compound & symmetry & system & functional & Br–O nearest-neighbour bond length for charge +3 [angstrom] & off-centre displacement of the Br atom at charge +3 [angstrom] & Br–Ta nearest-neighbour bond length for charge +1 [angstrom] & off-centre displacement of the Br atom at charge +1 [angstrom] & Br–Ta nearest-neighbour bond length for charge 0 [angstrom] & off-centre displacement of the Br atom at charge 0 [angstrom] \\
\hline
B-O$_{5}$Ta$_{2}$ & C2/c & Br substituting for O (BrO), 4e site, 2-fold Ta coordination, ⟨d⟩ = 1.91 Å & HSE06 hybrid DFT & 1.80 & 0.88 & 2.52 & 0.62 & 2.49 & 0.67 \\